A complex of an O self-interstitial and Ti substituting for Hf in polar orthorhombic HfO2 (space group Pca2_1, no. 29) was studied in HSE06, where its pair binding energy for (Ti(Hf)–O(i))× from Ti(Hf)× + O(i)× (positive = bound) equals 0.36 eV, its pair binding energy for (Ti(Hf)–O(i))′′ from Ti(Hf)× + O(i)′′ (positive = bound) equals 0.21 eV, its pair binding energy for (Ti(Hf)–O(i))′′′ from Ti(Hf)′ + O(i)′′ (positive = bound) equals -0.12 eV and its pair binding energy for (Ti(Hf)–O(i))′′′′ from Ti(Hf)′′ + O(i)′′ (positive = bound) equals -0.39 eV.